DFT results

We ran TASK on Al substituting for Ga, with F added, near the a-HfO$_2$/a-InGaZnO$_4$ interface (in the amorphous InGaZnO$_4$, 1.0 Å away from interface 1) (remark: one site in one model; a metastable level in HSE06; the glass itself may hold the carrier; the passivant doesn't stay bonded at the defect; includes a wider rearrangement of the stack; the same calculation in HSE06 missed its lab check) and found that its transition level above valence band of amorphous InGaZnO4 (0/-1) is 0.88 eV.
When the reaction CH3C(O)CHC(CH2)O* + O* → CH2C(O)CHC(CH2)O* + OH* on Ir(100) is calculated with RPBE//rev-vdW-DF2, the activation barrier from the separately adsorbed reactants is 0.77 eV.
We ran r2SCAN on interstitial oxygen in amorphous gallium zinc oxide (Ga:Zn = 5:1) (relative to (1/2)O$_2$ with E$_F$ at the CB minimum, site whose relaxed q = 0 state is a peroxy group, bonds in Å: first O to Ga 1.98 and Zn 2.02, second O to Ga 1.89 and Zn 2.06) (remark: a learned potential made the glass; not checked against measurements, and a related check on crystals missed; a single hole may be bound too weakly; one site in one model) and found that its formation energy (charge -1) is -0.35 eV.
We ran optB88-vdW on rev-vdW-DF2 geometries on an ordered monolayer of the silanetriol C6H3F5O3Si (O-H* + R-Si(OH)3 → O-Si(OH)2R* + H2O, R = pentafluorophenyl) on β-Si$_3$N$_4$(0001) (6.0 OH/nm², 6.0 NH/nm²) (molecular coverage 4 nm⁻², 2 per periodic cell) (remark: this kind of calculation missed its lab check; such changes were mostly too negative; the silanes aren't cross-linked) and found that its change in work function on coating (the step in the vacuum level, with no band bending) is -0.44 eV.
We ran RPBE on the Σ3 (111)[1-10] symmetric tilt grain boundary in fcc Ag (bicrystal model of 12 sites under tension normal to the boundary plane, in-plane strain held at zero, 0 K, min. width 2.9 Å, boundary-to-boundary distance 14 Å, 450 eV basis cutoff) (remark: not checked against measurements; usually a few % past an instability) and found that its ideal tensile strength (the highest normal stress) is 9.3 GPa.
When substitutional iron (FeC) in diamond (carbon) (charge -1, spin 1/2, about C3v symmetry, nucleus: C with 4 C at 1.54 to 1.55 Å, 3.04 Å from the atom with the most spin, mean of 3 alike) is calculated with DD-PBE0 on HSE06 geometries, the isotropic ¹³C hyperfine coupling a is 5.01 MHz, the axial ¹³C hyperfine coupling b (A∥ = a + 2b) is 0.73 MHz and the net spin on the atom (in its Voronoi cell) is 0.002 electrons.
When the aqueous cleavage of the Ge-O bond of GeF3-OSi(OH)3 (a cluster model of a silicate of Ge) by acid hydrolysis with H3O⁺ (3 further explicit waters, etchant at 1 mol/L, associative path) is calculated with ωB97M-V/SMD//B3LYP-D4 (remark: this method missed its lab check), the Gibbs energy of the fourth transition state relative to the separated reactants (Ge-O breaks and 2 H transfers, 25 °C) is 27.5 kJ/mol and the Gibbs energy of the product complex relative to the separated reactants (25 °C) is -6.1 kJ/mol.
We ran r2SCAN+rVV10//rev-vdW-DF2 on the reaction SiH2Cl2* → SiH2Cl* + Cl* on Ru/Si-terminated CsCl-type RuSi(110) precovered with 14.4 Si per nm² (0.97 nm² cell) (remark: the same calculation in rev-vdW-DF2 missed its lab check on clean surfaces' barriers) and found that its activation barrier from the adsorbed reactant is 1.02 eV and its energy of the transition state relative to the gas-phase reactant is 0.64 eV.
We ran r2SCAN on a palladium-on-zirconium substitution (PdZr) in m-zirconia (overall spin moment 1 μB when the defect charge is -3, 0 μB when it is -4) (remark: it has rearranged away from the named sites; a lower electronic state was found; such energies were too low in their lab check) and found that its vertical photoionization energy (electron release from charge -4) is 2.20 eV.
We ran ωB97M-V//ωB97X-D3(BJ) on the gas-phase protolysis Ru(MeCp)2 + N2H4 → Ru(NH2NH)(MeCp) + MeCpH (MeCpH: 1-methylcyclopentadiene) (remark: this method missed its lab check on activation energies; the saddle lies below the separated products; part of the path wasn't followed, so the barrier may be higher) and found that its activation enthalpy at 298 K (from separated reactants, singlet path) is 198.8 kJ/mol.
We ran LAK on r2SCAN geometries on an In atom (neighbours O at 2.09, 2.11, 2.16 and 2.28 Å; nearest metal Ga at 2.81 Å; 3.17 Å from the defect) with the most spin in its sphere at an O vacancy (charge +1; the missing O was bonded to 2 In, 1 Ga and 1 Zn; nearest metals Ga at 2.2 Å, Zn at 2.2 Å, In at 2.4 Å, In at 2.7 Å and In at 3.2 Å) in amorphous multicomponent oxide with In, Ga and Zn cations in a mole ratio of 2:1:1 (remark: a learned potential made the glass; this form is never the stable one in HSE06) and found that its net s spin on the atom (in its PAW sphere) is 0.131 electrons, its net p spin on the atom (in its PAW sphere) is 0.078 electrons and its net d spin on the atom (in its PAW sphere) is -0.001 electrons.
We ran RPBE//r2SCAN+rVV10 on the ligand transfer F* + AlCl(CH3)2 → CH3* + AlFCl(CH3), which hands CH3 to a top In atom (originally bonded to 3 O and 3 F; already with 2 CH3 in place of as many F; already 2.7 Å from its original site) on fluorinated (111) surface of cubic bixbyite In$_2$O$_3$, 3.4 F atoms/nm² (A = 1.78 nm² per surface cell) (remark: r2SCAN+rVV10 missed its lab check on barriers; the barrier may be largely the molecule's release from another site; the reagent may bind far more strongly at the surface's O) and found that its activation barrier (from the adsorbed state) is 1.34 eV.
We ran rev-vdW-DF2//r2SCAN+rVV10 on the (10-10) surface of GaN, capped with one OH per top-layer Ga and one H per top-layer N, after uptake of 4.1 HCl per nm² (A = 0.99 nm² per surface cell) (remark: a rebuilt layer, which a real surface needn't reach) and found that its shift of the vacuum level from the unmodified surface (against the potential deep in the slab) is 1.28 eV.
We ran r2SCAN on a Zn atom (bonded to 4 O; 3.47 Å from the defect) at interstitial H (charge +1; as a hydroxyl; nearest metals In at 2.6 Å, Zn at 2.7 Å, In at 2.8 Å, Zn at 2.9 Å and In at 3.0 Å) in amorphous multicomponent oxide with In, Ga and Zn cations in a mole ratio of 1:2:1 (remark: such values missed their lab check; a learned potential made the glass) and found that its quadrupole coupling C_Q of ⁶⁷Zn is -24.9 MHz and its field-gradient asymmetry η is 0.29.
When the band of the Ti-O stretch of O bonded to Hf and Ti (one mode per cell) at the reacting site after the step Hf-O-H* + Ti(OMe)4 → Hf-O-Ti(OMe)3* + MeOH (earlier: HfCl4 binds at O-H and loses Cl as HCl, then H2O replaces the grafted group's Cl with OH, releasing HCl (three times)) on α-cristobalite SiO2(101) with 4.9 single silanols per nm² (1.6 nm² cell) is calculated with r2SCAN+rVV10 (remark: the product may have lower forms), the mean length of the stretching bonds is 1.786 Å and the Cartesian force constant between the bond's two atoms (along the bond) is 21.8 eV/Å².
When the aqueous cleavage of the Si-O bond of SiF-O at a bridgehead of the cage Si(OSiH2O)3SiH (a cluster model of SiO2) by F⁻ (3 further explicit waters, etchant at 1 mol/L, associative path) is calculated with LC-ωPBE-D3(BJ)/SMD//B3LYP-D4 (remark: this method missed its lab check), the Gibbs energy barrier at 25 °C (largest rise from the reactants or any minimum reached first) is 61.4 kJ/mol and the log10 of the Eyring rate per bond in s⁻¹ (25 °C, 1 mol/L of etchant) is 2.0.
When Co migration by the vacancy mechanism in NiSi2 (Fm-3m) (starting from Co on Si's site and a vacancy of Si, whose lowest pair has Co moved to Ni's site) is calculated with r2SCAN (remark: this method missed its lab check; an upper bound), the activation energy of diffusion at a fixed vacancy concentration is 1.47 eV.
When Si-Si cleavage by OH⁻(aq) in silicon modeled as the SiH$_3$-SiH$_3$ cluster (associative attack at 1 molar etchant, with 2 more water molecules included explicitly) is calculated with LC-ωPBE-D3(BJ)/SMD//B3LYP-D4 (remark: this method missed its lab check; in ωB97M-V/SMD it lies below a neighboring minimum, so is no barrier from that side), the Gibbs energy of the second transition state relative to the separated reactants (Si-Si breaks, 25 °C) is 38.4 kJ/mol.
When a pair made of a beryllium-on-aluminum substitution and the arsenic vacancy (BeAl–VAs) in zincblende aluminum arsenide (F-43m) (ground-state structure at each charge state q) is calculated with HSE06 (remark: not checked against measurements), the relaxation volume (charge -1, Fermi level at the valence band top) is -25.9 Å³, the relaxation volume (charge -1, Fermi level at the conduction band bottom) is -22.5 Å³, the slope of the formation energy with tensile biaxial strain in the (001) plane (charge -1, Fermi level at the valence band top, minimum over orientations) is 82 meV/%, the slope of the formation energy with tensile biaxial strain in the (001) plane (charge -1, Fermi level at the valence band top, maximum over orientations) is 151 meV/%, the slope of the formation energy with tensile strain under uniaxial stress along [110] (charge -1, Fermi level at the valence band top, minimum over orientations) is 22 meV/% and the slope of the formation energy with tensile strain under uniaxial stress along [110] (charge -1, Fermi level at the valence band top, maximum over orientations) is 126 meV/%.
When the reaction Ni(PF3)4* → Ni(PF3)3* + PF3* on Al/Ni-terminated NiAl(110) precovered with 7.3 CH3 per nm² (1.64 nm² cell) is calculated with RPBE//rev-vdW-DF2, the energy of the transition state relative to the gas-phase reactant is 1.72 eV and the energy of the transition state less that on the clean surface, both relative to the gas is 0.06 eV.
We ran PBEsol on r2SCAN geometries on Au at an W site in a-W$_{50}$Si$_{20}$N$_{30}$ (averaged over sites) (remark: not checked against measurements; a learned potential made the glass; some hops differ from the host atom's; only 1 site gave a value; sites were chosen for an easy hop of the host's atom) and found that its binding energy to a neighbouring W vacancy (positive if they attract) is 0.44 eV and its activation energy of the vacancy hop relative to W's own (barrier difference less binding) is -1.98 eV.
We ran r2SCAN with half a core hole on an O atom (neighbours In at 2.12 Å (which has 6 O), In at 2.13 Å (6 O), In at 2.21 Å (6 O), In at 2.26 Å (6 O)) in amorphous multicomponent oxide with In, Ga and Zn cations in a mole ratio of 2:1:3 (no defects, quench #7, broadening = 1 eV, energy calibrated to expt. ZnO peak) (remark: not checked against measurements; a learned potential made the glass) and found that its peak cross-section of the O K-edge absorption (1st of 3 peaks) is 1.28 Mb, its peak cross-section of the O K-edge absorption (2nd of 3 peaks) is 1.00 Mb and its peak cross-section of the O K-edge absorption (3rd of 3 peaks) is 0.98 Mb.
When an extra O atom in amorphous W39Si23N38 (mean over cells, most stable site half filled in equilibrium with ideal triplet O2 gas) is calculated with RPBE on rescaled r2SCAN geometries (remark: not checked against measurements; a most stable site has a host atom moved to another place, and a lower one may have been missed; a site's energy may be too low, if the glass itself settled; a cell of the glass isn't fully settled; a learned potential made the glass), the log10 of the gas pressure in bar (25 °C) is -101.3, the log10 of the gas pressure in bar (100 °C) is -79.0 and the log10 of the gas pressure in bar (400 °C) is -39.5.
We ran r2SCAN + T-matrix and Boltzmann transport on interstitial Pt in zinc-blende GeSi (F-43m) (ordered model, neutral) (remark: this method missed its lab check; may not be converged in the phonon mesh; the real, disordered material conducts heat much less well; rough, as an atom is too loosely held to be harmonic) and found that its threshold defect concentration (lowering the lattice thermal conductivity at 300 K by 10%) is 5.5e+17 cm⁻³ and its threshold defect concentration (lowering the lattice thermal conductivity at 300 K by 50%) is 1.5e+19 cm⁻³.